Within r²SCAN+rVV10, ZrBrCl₂ [No. 38] is found to have an occupation n_4d per Zr atom of 2.5, a centre of gravity of the occupied Zr 4d states with respect to the top of the valence band of -4.33 eV, an occupation n_4p per Br atom of 5.3, a centre of gravity of the occupied Br 4p states with respect to the top of the valence band of -4.81 eV, an occupation n_3p per Cl atom of 5.4 and a centre of gravity of the occupied Cl 3p states with respect to the top of the valence band of -5.36 eV.

Sr₂Pd₃Zn₆ [No. 189] was studied in DFT-r2SCAN (remark: metallic, and in good metals electrons carry most of the heat), where its Pugh's ratio B/G equals 2.95, its compressional wave velocity equals 3.64 km s⁻¹, its shear wave velocity equals 1.76 km s⁻¹, its average speed of sound equals 1.97 km s⁻¹, its Debye characteristic temperature equals 218 K and its minimum lattice thermal conductivity κ_min equals 0.55 W m⁻¹ K⁻¹.